Compound; Symmetry; System; Functional; Remark; Result; measured
(11-20) Ge3Si2C surface; P3m1; 5.6 Å film; PBEsol; -; surface energy 0.8 J m⁻²; -
YNbSn; P4/nmm; -; r²SCAN; -; "a-axis length 4.220 Å; unit-cell parameter c 8.091 Å; density ρ 6.926 g/cc; average distance from each atom to its closest neighbor 2.984 Å; shortest interatomic distance d_min 2.939 Å"; -
3R-LaCuO2; -; substitutional germanium on the copper site, 1 in 8; r2SCAN+D3(BJ)-ATM; -; "net spin magnetic moment per cell 1 Bohr magnetons; maximum local spin moment 0.108 Bohr magnetons"; -
Ga4AlP4As; I-4m2; (100) surface, 7.8 Å film; r²SCAN; -; surface energy 0.9 J m⁻²; -
TaIr4Al5; P4/mmm; substitutional indium on the aluminum site (site 2 of 3), 1 in 20; r2SCAN+SOC; doubtful: it includes the strain energy of another functional's geometry; substitutional energy 1.7 eV; -
potassium manganese chloride; P-1; neutral vacant manganese site, 30-atom cell; HISS; -; "calculated largest gap near E_F 2.375 eV; calculated gap between the highest occupied and lowest unoccupied levels 1.901 eV; net spin magnetic moment per cell 3 Bohr magnetons; maximum local spin moment 4.514 Bohr magnetons"; -
alpha-PbO2; Pbcn; -; r²SCAN; -; calculated gap between the highest occupied and lowest unoccupied levels 0.000 eV; -
Y2PdGa; Fm-3m; -; HSE06; -; D(E) averaged from about 0.4 eV below to about 0.4 eV above E_F 0.483 states/eV per atom; -
WMo2Cr; P4/mmm; -; PBEsol; -; "elastic modulus C44 99.60 GPa; isotropic Poisson ratio (VRH) 0.315; polycrystalline longitudinal sound velocity 6.032 km/s; transverse sound velocity v_t of the polycrystalline aggregate 3.133 km/s; Debye temperature from elastic constants 428.5 K"; -
(010) MnSnSb2O8 surface; Cmmm; 10.2 Å film; PBEsol; not the ground state; vacuum work function 5.4 eV; -
Ti2NbRu3; P4/mmm; -; r²SCAN; -; D(E) averaged from about 0.4 eV below to about 0.4 eV above E_F 0.583 states/eV per atom; -
palmierite-type strontium orthovanadate; -; substitutional phosphorus on the vanadium site, 1 in 8; N12-SX; -; "calculated largest gap near E_F 5.410 eV; calculated gap between the highest occupied and lowest unoccupied levels 5.410 eV"; undoped Sr3V2O8 (rhombohedral, R-3m): optical gap 3.85 eV (fundamental absorption boundary, optical absorption)